Computed values

r2SCAN meta-GGA predicts that GaLiO$_{2}$ (I$\bar{4}$2d, No. 122) has a formation energy from the elements of -2.20 eV atom⁻¹.
r2SCAN meta-GGA predicts that ordered SnS$_{0.75}$Se$_{0.75}$Te$_{0.5}$ (Pm, No. 6) (remark: doubtful: it includes the strain energy of another functional's geometry) has a formation energy from the elements of -0.33 eV atom⁻¹.
RPA@r2SCAN predicts that Li$_{3}$Na$_{2}$SbO$_{5}$ (Cm, No. 8) has a formation energy from the elements of -1.89 eV atom⁻¹.
MS0 gives ordered Ga$_{0.5}$Al$_{0.5}$Sb (I$\bar{4}$2d, No. 122) (remark: doubtful: it includes the strain energy of another functional's geometry) a formation energy from the elements of -0.20 eV atom⁻¹.
PET-OMat-S (machine-learned potential) gives Zn$_{2}$Rh$_{2}$Mg (P4/mbm, No. 127) a formation energy from the elements of -0.39 eV atom⁻¹.
DFT (PBEsol) gives RhCo$_{3}$As$_{4}$P$_{4}$ (P1, No. 1) a formation energy from the elements of -0.56 eV atom⁻¹.
r2SCAN meta-GGA gives NbScSi (I4/mmm, No. 139) a formation energy from the elements of -0.68 eV atom⁻¹.
r2SCAN meta-GGA predicts that NaGeBiTe$_{3}$ (P3m1, No. 156) has a formation energy from the elements of -0.42 eV atom⁻¹.
PET-OMat-S (machine-learned potential) predicts that CaPb4Te4Se (I4/m) has a formation energy from the elements of -0.69 eV atom⁻¹.
DFT (PBEsol) predicts that Pd8InAl2 (C2/m) has a formation energy from the elements of -0.61 eV atom⁻¹.
HSE06 hybrid DFT gives BiCa (P4/mmm, No. 123) (remark: doubtful: it includes the strain energy of another functional's geometry) a formation energy from the elements of -0.79 eV atom⁻¹.
r2SCAN meta-GGA gives ordered ZnSe$_{0.6}$Te$_{0.4}$ (R3m, No. 160) a formation energy from the elements of -0.71 eV atom⁻¹.